DFT results

compound  system  theory  remark  outward kinetic energy left to the HfClO(OH) once it has escaped (estimated after a recoil of 14.87 eV) [eV]
hydroxylated monoclinic HfO₂(-111) (2.3 terminal and 2.3 bridging OH per nm²) with 0.8 HCl per nm² added  recoil ejection of HfCl from the surface, recoil group: whole HfCl, direction: outward normal, Hf-O bonds to surface: 6, depth of group's Hf below highest atom: 2.41 Å, cell: 1.31 nm², temperature: 0 K  r2SCAN molecular dynamics  not checked against measurements; may be off, as the trajectory didn't conserve energy well  0.27